* rhombohedral CsPbF3 [R3c]: hybrid DFT (HSE06) calculated minimum direct band gap 4.77 eV, density ρ 5.78 g/cm3, ΔE vs. competing phases -15 meV/atom [experiment: CsPbF3 (Pm-3m): density 6 g/cm³]
* perovskite LuCrO3: DFT (r2SCAN) magnetization M 0.00 μ_B/atom
* triclinic Sr2CoOsO6 [P-1]: r2SCAN+U mean atomic volume 12.3 A^3/atom
* rhombohedral SrFeO3 [R-3m]: DFT (r2SCAN) energy gain of the FM state over the most stable alternative spin configuration 6 meV per magnetic atom
* monoclinic NaNiBO3 [C2/c]: a test of r2SCAN+U's magnetic order (no splitting calculated) average altermagnetic spin splitting (HSE06) 0.000 eV
* monoclinic CsCuCl3 [C2/c], bands: r2scan: constrained RPA (on r2SCAN's bands without spin) on-site Coulomb repulsion U in the frontier d bands from constrained RPA 2.6 eV, U/W for the frontier d manifold in the constrained random-phase approximation 6.08, ratio (cost of electron transfer between two ions)/(orbital broadening by hopping) 6.14
* hexagonal Zr2BeSiS [P-6m2]: DFT (r2SCAN) bulk modulus 138 GPa
* BaSr2TiS5 [I4/mcm]: r2SCAN+rVV10 E_form -2.19 eV/atom